DFT results

Formula  System  Method  Remark  Quadrupole coupling constant C_Q of ¹¹⁵In [MHz]
amorphous In2O3  In atom (bonded to 6 O; 2.42 Å from the defect) at an O vacancy holding two H (charge +2; as one H on metal and a hydroxyl; the missing O was bonded to 4 In; nearest metals In at 2.0 Å, In at 2.3 Å, In at 2.4 Å, In at 2.9 Å and In at 4.0 Å)  LAK on r2SCAN geometries  such values missed their lab check, which had only other elements; a learned potential made the glass  242